At the PBEsol level, the (0001) surface of HgSn3 [P63/mmc] (11.0 Å film) (remark: doubtful) shows a density of states within about 0.2 eV of the Fermi level of 0.453 states/eV per atom. At the PBEsol level, the Fe3CoPdNi(010) surface [Amm2, #38] (5.6 Å thick) shows a density of states within about 0.2 eV of the Fermi level of 1.131 states/eV per atom, a spin polarisation near the Fermi level of -72.61 % and a largest spin moment on one atom of 3.049 μB. At the PBEsol level, the (010) surface of Hf2Zr3C2N3 [Immm] (4.6 Å film) shows a density of states within about 0.2 eV of the Fermi level of 0.334 states/eV per atom. At the PBEsol level, the WC-type NbN(11-20) surface (10.4 Å thick) shows a density of states within about 0.2 eV of the Fermi level of 0.460 states/eV per atom. According to PBE, the AgCuZn3(11-20) surface [P3m1, #156] (4.2 Å thick) (remark: doubtful) has a density of states within about 0.2 eV of the Fermi level of 0.440 states/eV per atom. At the PBEsol level, In [R-3m, #166] shows a density of states within about 0.2 eV of the Fermi level of 0.504 states/eV per atom and a mean Fermi velocity of 11.71 10⁵ m/s. At the LDA level, Cu3Sn [P6_3/mmc, #194] shows a density of states within about 0.2 eV of the Fermi level of 0.248 states/eV per atom. According to PBE, the LiSnSb(100) surface [Cmc2_1, #36] (4.3 Å thick) has a density of states within about 0.2 eV of the Fermi level of 0.437 states/eV per atom.